Calculated properties

Experiment gives Mn2F5 (phase not stated) a Curie-Weiss temperature of -45 K (magnetic susceptibility). r²SCAN+U fit to orders predicts that Mn<sub>2</sub>F<sub>5</sub> (C2, #5) has a magnon bandwidth from energy mapping of 72 meV, a Curie-Weiss temperature from energy mapping of 227 K, a magnon speed from a fit to the energies of magnetic configurations of 4.1 km/s and a mean-field Néel temperature T_N from energy mapping of 314 K.